DFT results

We ran RPBE on diffusion of the Ti vacancy along the (011) twin boundary in C54 TiSi2 (with a the shortest axis and c the longest) (remark: not checked against measurements) and found that its segregation energy referenced to the identical defect in bulk TiSi<sub>2</sub> (negative values favor segregation) is -0.37 eV.